Calculated properties

At the transition-state theory on r2SCAN+rVV10 level, tricarbonyl(trimethylenemethane)ruthenium adsorbed on a full inhibitor layer of benzotriazole (bound by benzotriazole → C6H4N3* + ½ H2; 4.7 per nm²) on bare Cu(111) surface (A = 1.48 nm², P = 10 Pa) (remark: not checked against measurements; with estimated vibrations) shows a lg θeq for molecular adsorption at 250 °C, with no reactions considered of -10.1.
According to LAK on r2SCAN geometries, an O atom (bonded to 1 In and 2 Zn; 2.22 Å from the defect) at interstitial H (charge +1; as a hydroxyl; nearest metals Zn at 2.5 Å, In at 2.5 Å, Zn at 2.8 Å, In at 2.8 Å and Zn at 2.8 Å) in amorphous In-Ga-Zn oxide (In:Ga:Zn = 1:3:6) (remark: such values missed their lab check; a learned potential made the glass; the sign means little, as η is near 1) has a C_Q(¹⁷O) of -3.50 MHz.
At the HSE06 ΔSCF level, an O atom (bonded to 2 Si at 1.63 Å with an angle of 135°; 4.8 Å from the defect's centre; 4.0 Å into the amorphous SiO2 from the interface) at an O vacancy (charge 0; 3.5 Å into the amorphous SiO2 from the interface) in a stack of amorphous SiO2 with a monoclinic HfO2(001) overlayer (remark: atoms' shifts narrowly missed their lab check; one small model of the interface; includes this model's interface dipole) shows an O 1s core-electron binding energy (CEBE) minus its mean inside the monoclinic HfO2 without the defect of 1.76 eV.
According to PBEsol, Co_4/β-Mo2N(001) (bare surface) (lowest-energy structure found, unreacted with the surface) (remark: the same calculation in r2SCAN+rVV10 missed its lab check; rests on an intact structure that is metastable against reacting with the surface) has an Eb/n relative to isolated adatoms (positive = attractive) of 0.25 eV, a reaction energy for cluster(N) → cluster(N−1) + isolated adatom, all adsorbed of 0.36 eV, an energy per atom relative to the bulk metal of 0.85 eV, a mean adsorption energy per atom relative to free atoms (positive = exothermic) of 4.97 eV and an E_2 + E_2 − EN (adsorbed clusters, N the total number of atoms) of 0.89 eV.
At the rev-vdW-DF2 level, N2 on clean RuAl(110) (associative (non-dissociative) adsorption at 1.00 nm⁻²) (remark: the same calculation in r2SCAN+rVV10 missed its lab check) shows an adsorption energy, negative when adsorption is favourable of -0.93 eV.
According to ωB97M-V//ωB97X-D3(BJ), the gas-phase F-loss channel [WF3(NH2)]⁺ → [WF2(NH2)]⁺ + F (remark: not checked against measurements; a ground state's spin is unsure) has a ΔE_diss(0 K) of 5.21 eV.
At the r2SCAN+rVV10//rev-vdW-DF2 level, the reaction Ir(MeCp)* + H* → Ir* + MeCpH* on Ir(211) (MeCpH: 1-methylcyclopentadiene) (remark: the same calculation in rev-vdW-DF2 missed its lab check; the saddle is only one stage's, and another may be higher; the barrier may be too low, as DFT didn't follow the whole path; DFT didn't follow the whole path) shows a reaction barrier referenced to the separately adsorbed reactants of 1.80 eV.
According to transition-state theory on rev-vdW-DF2//r2SCAN+rVV10 (no better than guessing on published processes), the initial uptake of tricarbonyl(trimethylenemethane)ruthenium after the inhibitor benzotriazole (100 Pa; a layer with a one-molecule gap in each cell wherever it stays) on bare Ru(0001) versus methylated amorphous SiO2 (SiOCH model) with 2.8 Si-CH3 per nm² and 1.4 OH per nm² (p_precursor = 10 Pa) (remark: this method missed its lab check on sticking probabilities; first steps on ideal surfaces, not a film's selectivity; one patch of a glass that a learned potential made; the limits are for a further step that takes 1 s or no time; the slab may have a lower form; this approach missed its lab check on selectivity; uptake on Ru(0001) may be too high; uptake on SiOCH may be too low) has a lower bound on log10 of the ratio of uptake rates, Ru(0001) to SiOCH, at 250 °C of 9.9, a lower bound on log10 of the ratio of uptake rates, Ru(0001) to SiOCH, at 350 °C of 9.0, an orders of magnitude by which uptake on Ru(0001) is faster than on SiOCH at 250 °C, upper limit of 12.3 and an orders of magnitude by which uptake on Ru(0001) is faster than on SiOCH at 350 °C, upper limit of 13.1.